{"compound": "RhW (110) surface", "space_group": "P4/mmm, #123", "system": "5.8 Å slab", "method": "r2SCAN", "surface energy [J/m²]": 3.4}
{"compound": "CuHo3S7Si", "space_group": "P63, #173", "system": "neutral S vacancy (site 1 of 3), 24-atom supercell, referenced to the pure elements", "method": "MACE-MPA-0 (machine-learned potential)", "defect formation energy [eV]": 2.8}
{"compound": "CuMnTi4", "space_group": "P4/mmm, #123", "system": "neutral Ti vacancy (13-fold site), 24-atom supercell, referenced to the pure elements", "method": "MACE-MPA-0 (machine-learned potential)", "defect formation energy [eV]": 3.0}
{"compound": "B2CuRh5Sc2", "space_group": "P4/mbm, #127", "system": "Ga substituting for B, on 1 of 8 sublattice sites", "method": "optB88-vdW", "density of states within about 0.4 eV of the Fermi level [states/eV per atom]": 0.503}
{"compound": "Mo2NbPt2Si6", "space_group": "Cm, #8", "method": "LDA", "remark": "doubtful: it includes the strain energy of another functional's geometry", "energy of formation [eV per atom]": -0.4}
{"compound": "ordered In0.5Al0.5P0.5Sb0.5", "space_group": "P2221, #17", "system": "Si substituting for Sb, on 1 of 8 sublattice sites", "method": "optB86b-vdW", "theoretical widest gap near the Fermi level [eV]": 0.299, "theoretical gap between filled and empty levels [eV]": 0.000}
{"compound": "tetragonal SrHfO3", "space_group": "I4/mcm", "system": "Zr substituting for Sr, 1 in 8", "method": "r2SCAN", "substitution energy [eV]": 4.4}
{"compound": "Pb3Se2SnTe2 (010) surface", "space_group": "Cm, #8", "system": "4.4 Å slab", "method": "PBEsol", "electron affinity [eV]": 3.6}